{"formula": "R3m InGaZnO4 with Zr substituted for 4% of the Zn atoms (4.9×10²⁰ cm⁻³)", "case": "Ga/Zn layer-ordered crystal, periodic neutral dopants, pristine r2SCAN cell, no SOC", "xc": "LAK on r2SCAN geometries", "remark": "not checked against measurements", "rigid-band E_F − E_CBM of the pure host at equal electron concentration [eV]": 1.107, "density of states at the Fermi energy for a rigid-band model of the pristine host with equal electron density [per eV per cm³]": 1.7e+21}
{"formula": "Ia-3 phase of In2O3 with bromine incorporated at 1.04% of its oxygen sites (4.8×10²⁰ dopants per cm³)", "case": "periodic dopants in the neutral charge state, lattice vectors of the r2SCAN-relaxed undoped host, spin-orbit effects omitted", "xc": "LAK on r2SCAN geometries", "remark": "not checked against measurements", "E_F − E_C [eV]": 0.810}
{"formula": "GaP (F-43m) with a substitutional tellurium concentration of 1.5×10²¹ cm⁻³ (6.25% of the phosphorus sublattice)", "case": "periodic dopants in the neutral charge state, lattice vectors of the r2SCAN-relaxed undoped host, spin-orbit effects omitted", "xc": "TASK on r2SCAN geometries", "remark": "not checked against measurements; the sampled k-points may miss some valleys", "E_F relative to the CB edge (undoped host, equal number of excess electrons, jellium countercharge) [eV]": 0.330}
{"formula": "α-Ga2O3:Sn (R-3c) with 1.56% of Ga replaced by Sn (6.5 × 10^20 cm^-3)", "case": "periodic dopants in the neutral charge state, lattice vectors of the r2SCAN-relaxed undoped host, spin-orbit effects omitted", "xc": "LAK on r2SCAN geometries", "remark": "not checked against measurements", "E_F relative to the CB edge (undoped host, equal number of excess electrons, jellium countercharge) [eV]": 0.865}
{"formula": "MgZnO2 (Pmc21) with Ce on 12.5% of the Zn sites (2.6×10²¹ cm⁻³)", "case": "ordered alloy, periodic array of neutral dopants, at the undoped r2SCAN lattice, no spin-orbit coupling", "xc": "LAK on r2SCAN geometries", "remark": "not checked against measurements", "E_F − E_C [eV]": 1.339}
{"formula": "AlP (F-43m) with a substitutional selenium concentration of 1.5×10²¹ cm⁻³ (6.25% of the phosphorus sublattice)", "case": "periodic dopants in the neutral charge state, lattice vectors of the r2SCAN-relaxed undoped host, spin-orbit effects omitted", "xc": "HSE06 on r2SCAN geometries", "remark": "not checked against measurements", "rigid-band E_F − E_CBM of the pure host at equal electron concentration [eV]": 0.534, "density of states at the Fermi energy for a rigid-band model of the pristine host with equal electron density [per eV per cm³]": 5.2e+21}
{"formula": "BP (F-43m) with Te on 3.12% of the P sites (1.3×10²¹ cm⁻³)", "case": "periodic array of neutral dopants, at the undoped r2SCAN lattice, no spin-orbit coupling", "xc": "TASK on r2SCAN geometries", "remark": "not checked against measurements", "E_F relative to the CB edge (undoped host, equal number of excess electrons, jellium countercharge) [eV]": 0.318}
{"formula": "Zn2SnO4 (P4122) with Zr at 1.5×10²¹ cm⁻³ on 6.25% of Zn sites", "case": "r2SCAN cell dimensions of the dopant-free crystal, periodic neutral dopants on 6-coordinate sites with O ligands, local point group 2, spin-orbit effects excluded", "xc": "TASK on r2SCAN geometries", "remark": "not checked against measurements; another form is close in energy, and other methods may prefer it", "rigid-band E_F − E_CBM of the pure host at equal electron concentration [eV]": 1.801, "density of states at the Fermi energy for a rigid-band model of the pristine host with equal electron density [per eV per cm³]": 3.8e+21}
{"formula": "bromine-doped cubic-phase ZnS (F-43m) (Br on 1.56% of S sites, 4.0×10²⁰ Br atoms per cm³)", "case": "periodic dopants in the neutral charge state, lattice vectors of the r2SCAN-relaxed undoped host, spin-orbit effects omitted", "xc": "TASK on r2SCAN geometries", "remark": "not checked against measurements", "E_F relative to the CB edge (undoped host, equal number of excess electrons, jellium countercharge) [eV]": 0.641}
{"formula": "R3m InGaZnO4 with Hf substituted for 4% of the In atoms (4.9×10²⁰ cm⁻³)", "case": "Ga and Zn in separate layers, periodic neutral dopants, undoped r2SCAN lattice, site symmetry 3m, no SOC", "xc": "r2SCAN", "remark": "not checked against measurements; another form is close in energy, and other methods may prefer it", "E_F − E_C [eV]": 0.776}
{"formula": "Zn2SnO4 (P4122) with Al at 3.1×10²¹ cm⁻³ on 12.5% of Zn sites", "case": "periodically repeated neutral dopants, site with 6 O neighbors, r2SCAN lattice constants of the pristine host, no SOC", "xc": "HSE06 on r2SCAN geometries", "remark": "not checked against measurements", "E_F relative to the CB edge (undoped host, equal number of excess electrons, jellium countercharge) [eV]": 2.056}
{"formula": "AlP (F-43m) with Si replacing 3.12% of the Al atoms (7.6×10²⁰ cm⁻³)", "case": "periodic dopants in the neutral charge state, lattice vectors of the r2SCAN-relaxed undoped host, spin-orbit effects omitted", "xc": "r2SCAN", "remark": "not checked against measurements", "E_F − E_C [eV]": 0.324}
{"formula": "Si3Ge in the P-4m2 structure with 1.04% substitution of Si by Sb (3.8×10²⁰ cm⁻³)", "case": "long-range-ordered alloy, q = 0 dopant with periodic images, nearest neighbors 2 Si and 2 Ge, r2SCAN lattice of the undoped host, site point group mm2, no SOC", "xc": "r2SCAN", "remark": "not checked against measurements; another form is close in energy, and other methods may prefer it; the sampled k-points may miss some valleys", "E_F relative to the CB edge (undoped host, equal number of excess electrons, jellium countercharge) [eV]": 0.298}
{"formula": "GaAlAs2 (P-4m2) with S on 3.12% of the As sites (6.8×10²⁰ cm⁻³)", "case": "ordered alloy, periodic array of neutral dopants, at the undoped r2SCAN lattice, no spin-orbit coupling", "xc": "LAK on r2SCAN geometries", "remark": "not checked against measurements; the sampled k-points may miss some valleys", "E_F relative to the CB edge (undoped host, equal number of excess electrons, jellium countercharge) [eV]": 0.388}
{"formula": "GaP (F-43m) with S replacing 3.12% of the P atoms (7.7×10²⁰ cm⁻³)", "case": "periodic dopants in the neutral charge state, lattice vectors of the r2SCAN-relaxed undoped host, spin-orbit effects omitted", "xc": "r2SCAN", "remark": "not checked against measurements; the sampled k-points may miss some valleys", "E_F − E_C [eV]": 0.221}
{"formula": "Ia-3 In2O3 containing 1.9×10²¹ Se atoms/cm³ in place of 6.25% of the In atoms", "case": "r2SCAN cell dimensions of the dopant-free crystal, periodic neutral dopants on 6-coordinate sites with O ligands, local point group 1, spin-orbit effects excluded", "xc": "LAK on r2SCAN geometries", "remark": "not checked against measurements; another form is close in energy, and other methods may prefer it", "E_F − E_C [eV]": 1.264}
{"formula": "CdS:I (wurtzite, P6₃mc) with I replacing 2.78% of the S atoms (5.5×10²⁰ cm⁻³)", "case": "neutral dopants in a periodic supercell, lattice constants fixed at the undoped r2SCAN+rVV10 values, without SOC", "xc": "TASK on r2SCAN geometries", "remark": "not checked against measurements", "E_F − E_C [eV]": 0.822}
{"formula": "Zn2SnO4 (P4122) with Ge on 3.12% of the Zn sites (7.7×10²⁰ cm⁻³)", "case": "periodic array of neutral dopants, site beside 6 O, at the undoped r2SCAN lattice, site symmetry 2, no spin-orbit coupling", "xc": "TASK on r2SCAN geometries", "remark": "not checked against measurements; another form is close in energy, and other methods may prefer it", "rigid-band E_F − E_CBM of the pure host at equal electron concentration [eV]": 1.286, "density of states at the Fermi energy for a rigid-band model of the pristine host with equal electron density [per eV per cm³]": 2.3e+21}
{"formula": "CdTe (F-43m) with Cl replacing 1.56% of the Te atoms (2.3×10²⁰ cm⁻³)", "case": "neutral dopants in a periodic supercell, lattice constants fixed at the undoped r2SCAN+rVV10 values, without SOC", "xc": "r2SCAN", "remark": "not checked against measurements", "rigid-band E_F − E_CBM of the pure host at equal electron concentration [eV]": 0.777, "density of states at the Fermi energy for a rigid-band model of the pristine host with equal electron density [per eV per cm³]": 7.1e+20}
{"formula": "Cl_Se-substituted γ-InSe (R3m) at an Cl fraction of 3.12% on the Se site, 5.3×10²⁰ cm⁻³", "case": "bulk layered crystal, ordered array of neutral dopants, site bonded to 3 In in the upper half of its layer (along z), undoped r2SCAN+rVV10 lattice, no SOC", "xc": "LAK on r2SCAN+rVV10 geometries", "remark": "not checked against measurements", "rigid-band E_F − E_CBM of the pure host at equal electron concentration [eV]": 0.649, "density of states at the Fermi energy for a rigid-band model of the pristine host with equal electron density [per eV per cm³]": 5.2e+21}
{"formula": "Sn-doped α-Ga2O3 (R-3c) with 3.12% of the Ga sites substituted (1.3×10²¹ cm⁻³)", "case": "periodic dopants in the neutral charge state, lattice vectors of the r2SCAN-relaxed undoped host, spin-orbit effects omitted", "xc": "HSE06 on r2SCAN geometries", "remark": "not checked against measurements", "rigid-band E_F − E_CBM of the pure host at equal electron concentration [eV]": 1.294, "density of states at the Fermi energy for a rigid-band model of the pristine host with equal electron density [per eV per cm³]": 1.9e+21}
{"formula": "AlP (F-43m) with Te replacing 1.56% of the P atoms (3.8×10²⁰ cm⁻³)", "case": "periodic dopants in the neutral charge state, lattice vectors of the r2SCAN-relaxed undoped host, spin-orbit effects omitted", "xc": "LAK on r2SCAN geometries", "remark": "not checked against measurements", "E_F − E_C [eV]": 0.201}
{"formula": "AlSb (F-43m) with Te replacing 3.12% of the Sb atoms (5.4×10²⁰ cm⁻³)", "case": "neutral dopants in a periodic supercell, lattice constants fixed at the undoped r2SCAN+rVV10 values, without SOC", "xc": "HSE06 on r2SCAN geometries", "remark": "not checked against measurements", "rigid-band E_F − E_CBM of the pure host at equal electron concentration [eV]": 0.184, "density of states at the Fermi energy for a rigid-band model of the pristine host with equal electron density [per eV per cm³]": 4.6e+21}
{"formula": "Zn2SnO4 (P4122) with W on 3.12% of the Zn sites (7.7×10²⁰ cm⁻³)", "case": "periodic array of neutral dopants, site beside 6 O, at the undoped r2SCAN lattice, site symmetry 2, no spin-orbit coupling", "xc": "r2SCAN", "remark": "not checked against measurements", "rigid-band E_F − E_CBM of the pure host at equal electron concentration [eV]": 0.966, "density of states at the Fermi energy for a rigid-band model of the pristine host with equal electron density [per eV per cm³]": 1.5e+21}